YNiGe (Pnma, no. 62), La_Y, 1/8 substitution / HSE / average DOS within approximately ±0.4 eV of the Fermi level 0.435 states/eV per atom
TaFe2Pt (I-4m2) / GGA-PBEsol / lowest zone-center optical phonon frequency (negative if imaginary) 142.4 1/cm
RbKAu2S2 (Amm2, no. 38), Ag_Au, 25% Ag doping / HSE / a-axis length 6.684 Å / lattice parameter b 6.571 Å / lattice parameter c 8.207 Å / average distance from the dopant site to its 2 nearest neighbors 2.366 Å / relative variation of the volume per atom -1.375 %
Rb2ZnGe (Cmcm, no. 63) / GGA-PBEsol / polycrystalline shear wave velocity 1.371 km s⁻¹ / Debye temperature from elastic constants 141.5 K